rev-vdW-DF2 predicts that monoclinic GeClBr (C2/m) (at a pressure of 4 GPa) has a calculated band gap of 2.0 eV.

HSE06+D3 gives triclinic ZrICl (P1) (Cm ordered phase) a calculated band gap of 0.8 eV.

DD-RSH-CAM gives triclinic C16H8N2 (P-1) a calculated band gap of 3.0 eV.

r²SCAN predicts that Pb4Sn2S3Se3 (Cm) has a calculated band gap of 0.5 eV.

HSE predicts that K2TlInSb2 (Cm) has a calculated band gap of 0.3 eV.

HSE predicts that orthorhombic Cu2CdSiTe4 (Ama2) has a calculated band gap of 1.1 eV.

r²SCAN gives PdSiS (Pca21) a calculated band gap of 0.6 eV.

r2SCAN+D3(BJ) gives monoclinic C6H4BrNO (P2_1/c) a calculated band gap of 2.9 eV.

r2SCAN+SOC predicts that monoclinic zirconium cobalt nickel silicide Zr2CoNiSi2 (C2/m) has a calculated band gap of 0.0 eV.

HSE predicts that rhombohedral Ba2AuO2F (R-3m) has a calculated band gap of 3.6 eV.

HSE predicts that LiCdInSe3 (Cm) (+3% biaxial strain in the (010) plane, other dimensions held) has a calculated band gap of 1.9 eV.

DD-RSH-CAM gives monoclinic yttrium silver sulfide YAgS2 (C2/m) a calculated band gap of 3.4 eV.

BEEF-vdW predicts that hexagonal InGeP (P6_3mc) (remark: doubtful: it relaxed to a cell whose proportions differ from the given one's by over 8%) has a calculated band gap of 0.0 eV.

HSE gives Mg2HfTiN4 (P1) (remark: doubtful: the cells may differ in a second way, such as a distortion that only some of them made, so their differences needn't come from the stated change) a calculated band gap of 1.9 eV.

r²SCAN predicts that rammelsbergite (NiAs2) has a calculated band gap of 0.0 eV. Experiment gives NiAs2 (Pnnm) a band gap of 0.05 eV (β, rammelsbergite, marcasite type, ceramic, approximate thermal gap from 400-500 K data, sintered sample, resistivity versus temperature).

r2SCAN0 predicts that monoclinic B4PAsBiSb (Pm) has a calculated band gap of 1.6 eV.

LDA+U gives cubic rubidium iron chloride RbFeCl3 (Pm-3m) (uniaxially strained by -1.5% along [001]) a calculated band gap of 0.0 eV.

r2SCANh gives trigonal Zn2In2S2Se3 (P-3m1) a calculated band gap of 1.2 eV.

revM11 gives triclinic SnTeS4 (P-1) (biaxially strained by +1% in the (100) plane) a calculated band gap of 6.0 eV.

r²SCAN gives orthorhombic iron iridium selenide FeIrSe3 (Cmc2_1) (keeping the FeCoSe3 lattice) a calculated band gap of 0.0 eV.

B3LYP predicts that triclinic C7H10O5 (P1) has a calculated band gap of 6.9 eV.

GW (G0W0 from r2SCAN) gives orthorhombic K2CuC2O6 (Fdd2) (at a pressure of 3 GPa) a calculated band gap of 4.7 eV.

OFR2 predicts that tetragonal Mo-Al compound Mo2Al3 (I4/mmm) (biaxially strained by -1.2% in the (001) plane) has a calculated band gap of 0.0 eV.

HSE predicts that BeCd4Se5 (I-4) has a calculated band gap of 1.9 eV.

HSE gives monoclinic ordered Mo0.25W0.75Rh2 (Pm) a calculated band gap of 0.0 eV.

HSE gives monoclinic ordered La4ScSbSe0.5S1.5 (C2/m) (keeping the La8Al2Sb2SeS3 lattice) a calculated band gap of 0.0 eV.

HSE predicts that SnTi3Se6Te2 (P3m1) (at 4.5 GPa) has a calculated band gap of 0.0 eV.

HSE predicts that monoclinic barium antimonide BaSb3 (P2_1/c) (biaxially strained by -3.6% in the (001) plane) has a calculated band gap of 0.9 eV.

r²SCAN gives monoclinic silver manganese telluride AgMnTe2 (Cm) a calculated band gap of 0.0 eV.

PBEsol+D3(BJ) gives C6H8As2 (P21/c) (at 2 GPa) a calculated band gap of 0.9 eV.

HSE gives tetragonal lithium silver tantalum selenide LiAg2TaSe4 (I-4) (uniaxially strained by -4.5% along [100]) a calculated band gap of 2.0 eV.

r²SCAN gives hexagonal niobium sulfide NbS (P-6m2) (uniaxial [1-100] strain of +1.5%, laterally clamped) a calculated band gap of 0.0 eV.